When an O atom (neighbours In at 2.05 Å (which has 5 O), In at 2.10 Å (5 O), In at 2.15 Å (5 O)) in amorphous-phase InGaZnO4 (undefected host, quenched structure no. 4, broadening width 1 eV, energies corrected to reproduce the experimental peak in ZnO) is calculated with r²SCAN with a full core hole (remark: such values missed their lab check; a learned potential made the glass), the O K-edge XANES onset energy at σ = 0.25 Mb is 531.28 eV, the centroid energy of the O K-edge absorption spectrum between 528 and 548 eV is 538.19 eV, the position of the 1st of 5 absorption peaks at the O K edge is 532.8 eV, the position of the 2nd of 5 oxygen K-edge absorption peaks is 536.0 eV, the position of the 3rd of 5 oxygen K-edge X-ray absorption peaks is 538.2 eV and the energy of the 4th of 5 peaks in the oxygen K-edge X-ray absorption spectrum is 540.5 eV.